outward diffusion of O at the Si-terminated hexagonal MoSi2(10-11) surface, areal density 1.4 O atoms/nm², from the strongest binding site no more than 2.15 Å below the surface to the strongest one on it
functional: rev-vdW-DF2
remark: not checked against measurements; a host atom moved far off its site; the saddle leads to a state with a displaced host atom; not the effective barrier, as the route passes a lower minimum that would trap the atom
transition-state energy relative to the initial state, excluding zero-point energy: 0.11 eV

outdiffusion of atomic oxygen at the aluminum/cobalt-terminated CoAl(110) surface, weakest-bound of 7 O adatoms per supercell (10.3 atoms/nm²), from its preferred site 2.15 to 4.3 Å below the surface to its preferred subsurface site in the top 2.15 Å, others still adsorbed
functional: rev-vdW-DF2
remark: not checked against measurements; magnetic, but relaxed without spin; not the effective barrier, as the route passes a lower minimum that would trap the atom
transition-state energy relative to the initial state, excluding zero-point energy: 0.14 eV

outward diffusion of H at the N-terminated ε-TaN(10-11) surface, 1.2 H atoms/nm², from its most stable site 2.15 to 4.3 Å deep to that up to 2.15 Å deep
functional: r²SCAN+rVV10 on rescaled rev-vdW-DF2 geometries
remark: not checked against measurements; the saddle leads to a state with a displaced host atom; not the effective barrier, as the route passes a lower minimum that would trap the atom
transition-state energy relative to the initial state, excluding zero-point energy: 1.24 eV

outward hopping of H atoms at the stepped (211) facet of Ir, weakest-bound of 11 H adatoms per supercell (15.1 atoms/nm²), from its preferred site 2.15 to 4.3 Å below the surface to its preferred subsurface site in the top 2.15 Å, others still adsorbed
functional: r²SCAN+rVV10 on rescaled rev-vdW-DF2 geometries
remark: not checked against measurements; not the effective barrier, as the route passes a lower minimum that would trap the atom
transition-state energy relative to the initial state, excluding zero-point energy: 0.20 eV

out-diffusion of silicon at the (110) face of rhodium, areal density 1.6 Si nm⁻², outward hop from the lowest-energy site between 2.15 and 4.3 Å deep to the lowest-energy on-surface site
functional: rev-vdW-DF2
remark: not checked against measurements; metastable, as a structure with a displaced host atom lies over 1 eV lower; a whole plane shifted sideways, so it may depend on the slab's size; the saddle leads to a state with a displaced host atom; not the effective barrier, as the route passes a lower minimum that would trap the atom
transition-state energy relative to the initial state, excluding zero-point energy: 0.23 eV

S ingress at the Si-terminated (111) face of CoSi2, 2.0 S nm⁻², initial state: lowest-energy site ≤ 2.58 Å deep, final state: lowest-energy site 2.58–5.16 Å deep
functional: r²SCAN+rVV10 on rescaled rev-vdW-DF2 geometries
remark: not checked against measurements; the thin clean slab is slightly more stable with its upper planes slid; metastable, as a structure with a displaced host atom lies over 1 eV lower; the saddle leads to a state with a displaced host atom; not the effective barrier, as the route passes a lower minimum that would trap the atom
transition-state energy relative to the initial state, excluding zero-point energy: 0.12 eV

outward P migration at the mixed Si/Ti termination of C54-TiSi2(131), axes a < b < c, 1.4 P atoms/nm², from its most stable site 2.15 to 4.3 Å deep to that up to 2.15 Å deep
functional: rev-vdW-DF2
remark: not checked against measurements; metastable, as a structure with a displaced host atom lies over 1 eV lower; the saddle leads to a state with a displaced host atom; not the effective barrier, as the route passes a lower minimum that would trap the atom
transition-state energy relative to the initial state, excluding zero-point energy: 0.09 eV